Calculated properties

- YSc2ZrSb2 (I4mm, no. 107): DFT-r2SCAN average DOS within approximately ±0.4 eV of the Fermi level 0.938 states/eV per atom
- Au3InBi2 (Cmcm, no. 63): GAM average DOS within approximately ±0.4 eV of the Fermi level 0.374 states/eV per atom
- CuGe (P63/mmc), neutral Cu vacancy, 32-atom cell: DFT-HSE06 average DOS within approximately ±0.4 eV of the Fermi level 0.274 states/eV per atom
- SrLaPt2P2 (P63/mmc, no. 194): HISS average DOS within approximately ±0.4 eV of the Fermi level 0.202 states/eV per atom
- InBSb2 (P3m1): DFT (LDA) average DOS within approximately ±0.4 eV of the Fermi level 0.245 states/eV per atom
- Ru2Co5Ni3 (P3m1, no. 156), iron on the cobalt site (Fe_Co) (next to 9 Co and 3 Ru), dopant: Fe, 20%: vdW-DF2 average DOS within approximately ±0.4 eV of the Fermi level 1.238 states/eV per atom, spin polarization near E_F -27.87 %, largest on-site spin moment 1.679 μB
- Sr2IrAuIn4 (Amm2): LAK average DOS within approximately ±0.4 eV of the Fermi level 0.440 states/eV per atom
- Al (I4/mmm), Au substituting for Al, 1 in 36: rev-vdW-DF2 average DOS within approximately ±0.4 eV of the Fermi level 0.380 states/eV per atom
- Hf3Zr2S6Te4 (P1, no. 1), neutral tellurium-on-sulfur antisite defect (Te_S) (site 6 of 6), 30 atoms/cell: rVV10 (remark: doubtful: it relaxed to a cell whose proportions differ from the given one's by over 8%) average DOS within approximately ±0.4 eV of the Fermi level 0.233 states/eV per atom
- Au7Bi (Fm-3m, no. 225), neutral gold vacancy defect (Vac_Au) (next to 10 Au and 2 Bi), 32 atoms/cell: r2SCAN+rVV10 average DOS within approximately ±0.4 eV of the Fermi level 0.325 states/eV per atom
- Mo3VSe7Te (P3m1, no. 156), sulfur on the selenium site (S_Se) (site 4 of 7), 1 out of 21: HSE06+D3(BJ) average DOS within approximately ±0.4 eV of the Fermi level 0.085 states/eV per atom, spin polarization near E_F 8.65 %, total spin moment m_s of the cell 3.092 μB, largest on-site spin moment 1.153 μB
- Cu4MnTe4 (I-42m), Bi substituting for Te, 1 in 16: DFT-r2SCAN average DOS within approximately ±0.4 eV of the Fermi level 0.462 states/eV per atom, spin polarization near E_F 18.86 %, total spin moment m_s of the cell 14.64 μB, largest on-site spin moment 4.140 μB
- tetratantalum hafnium pentacarbide (I4/m, no. 87), fluorine on the carbon site (F_C) (next to 2 Hf and 4 Ta), 1 out of 15: MS1 average DOS within approximately ±0.4 eV of the Fermi level 0.321 states/eV per atom
- HfNb2MoO6 (R3, no. 146): DFT-PBEsol average DOS within approximately ±0.4 eV of the Fermi level 0.582 states/eV per atom
- WP2 (C2/m), Si substituting for P (8-fold site), 1 in 24: optB88-vdW average DOS within approximately ±0.4 eV of the Fermi level 0.337 states/eV per atom
- Fe2Bi5O12 (P-1, no. 2): MS1 (remark: not the ground state) average DOS within approximately ±0.4 eV of the Fermi level 0.333 states/eV per atom, spin polarization near E_F -0.79 %, largest on-site spin moment 1.701 μB
- Mg3FeAl9Si5 (P31m, no. 157), arsenic on the silicon site (As_Si) (site 2 of 2), 1 out of 15: DFT-HSE06 average DOS within approximately ±0.4 eV of the Fermi level 0.183 states/eV per atom
- Ti2WIn (P4/mmm, no. 123), neutral indium vacancy defect (Vac_In), 32 atoms/cell: DFT-r2SCAN average DOS within approximately ±0.4 eV of the Fermi level 0.680 states/eV per atom
- BaCa (R-3m, no. 166), neutral barium-on-calcium antisite defect (Ba_Ca), 32 atoms/cell: DFT-HSE06 average DOS within approximately ±0.4 eV of the Fermi level 1.161 states/eV per atom
- PdAu2Zn5 (C2/m, no. 12), nickel on the palladium site (Ni_Pd), 1 out of 4: DFT-PBEsol average DOS within approximately ±0.4 eV of the Fermi level 0.242 states/eV per atom
- NbCoAl5 (P4/mmm), neutral Co vacancy, 28-atom cell: OFR2 average DOS within approximately ±0.4 eV of the Fermi level 0.505 states/eV per atom
- Mn4Fe3Ni5 (Cm, no. 8), palladium on the nickel site (Pd_Ni) (site 5 of 5), 1 out of 15: r2SCAN+rVV10 (remark: not the ground state) average DOS within approximately ±0.4 eV of the Fermi level 0.634 states/eV per atom, spin polarization near E_F -53.09 %, total spin moment m_s of the cell 81.4 μB, largest on-site spin moment 3.721 μB
- Ba2MgPd4Sb3 (P-4m2, no. 115), neutral palladium-on-antimony antisite defect (Pd_Sb) (4-fold site), 30 atoms/cell: optB88-vdW average DOS within approximately ±0.4 eV of the Fermi level 0.532 states/eV per atom
- ZnPbTi4N2 (P-6m2, no. 187), indium on the titanium site (In_Ti) (site 2 of 2), 1 out of 16: DFT-HSE06 average DOS within approximately ±0.4 eV of the Fermi level 0.403 states/eV per atom
- AuInSn (F-43m, no. 216), gallium on the indium site (Ga_In), 1 out of 8: DFT-PBEsol (remark: doubtful) average DOS within approximately ±0.4 eV of the Fermi level 0.325 states/eV per atom
- Ca3La5 (P4/mmm, no. 123): DFT-PBEsol average DOS within approximately ±0.4 eV of the Fermi level 1.468 states/eV per atom
- Sc3NiGa3Si2 (P31m), neutral Ga vacancy, 27-atom cell: TM average DOS within approximately ±0.4 eV of the Fermi level 0.420 states/eV per atom
- Hf2ZrTiN4 (P3m1, no. 156), sulfur on the nitrogen site (S_N) (next to 6 Hf), 1 out of 16: DFT-HSE06 average DOS within approximately ±0.4 eV of the Fermi level 0.231 states/eV per atom
- Ba2SrPd4Sn3 (P-4m2, no. 115), neutral palladium vacancy defect (Vac_Pd) (site 2 of 3), 30 atoms/cell: DFT-PBEsol average DOS within approximately ±0.4 eV of the Fermi level 0.623 states/eV per atom
- BaCaAu2 (P4/mmm, no. 123), strontium on the calcium site (Sr_Ca), 1 out of 8: DFT-r2SCAN average DOS within approximately ±0.4 eV of the Fermi level 0.652 states/eV per atom
- Ba2Cu3BiO6 (P4/mmm, no. 123): TM average DOS within approximately ±0.4 eV of the Fermi level 0.430 states/eV per atom
- L12 FePd3 (Pm-3m), Pb substituting for Fe, 1 in 8: DFT-r2SCAN average DOS within approximately ±0.4 eV of the Fermi level 0.718 states/eV per atom, spin polarization near E_F -40.05 %, largest on-site spin moment 3.534 μB